Computed values

crystal & space group & system & functional & remark & result \\
\hline
AlSb & F-43m & recoiling Al atom, bonded to 4 Sb, 144-atom cell at 0 K, kicked along [0.27 -0.77 1], 48° from pointing at a bonded neighbour, on a line that passes 1.1 Å from the Al atom 4.2 Å ahead, one trajectory after a recoil of 9.95 eV & HSE06 on r²SCAN geometries & not checked against measurements & excess potential energy ΔE_pot over the pristine lattice at the trajectory's highest-energy snapshot 8.69 eV \\
SiC & P63mc & recoiling C atom, 4H polytype, on one of the polytype's inequivalent sites, bonded to 4 Si, 192-atom cell at 0 K, kicked along [0.45 0.55 -1 0.12], 26° from pointing at a bonded neighbour, on a line that passes 0.8 Å from the C atom 3.0 Å ahead, one trajectory after a recoil of 51.4 eV & r²SCAN molecular dynamics & - & potential energy increase ΔU with respect to the ideal lattice after 271.04 fs 24.48 eV \\
HfO2 & - & recoiling O atom, monoclinic baddeleyite structure, axes a < b < c, β = 99°, bonded to 3 Hf, 192-atom cell at 0 K, kicked along [-0.48 0.21 1], 46° from pointing at a bonded neighbour, on a line that passes 1.1 Å from the O atom 2.5 Å ahead, one trajectory after a recoil of 88.7 eV & HSE06 on r²SCAN geometries & not checked against measurements; the pseudopotentials are a few % off in the closest collision & excess potential energy ΔE_pot over the pristine lattice at the trajectory's highest-energy snapshot 61.75 eV \\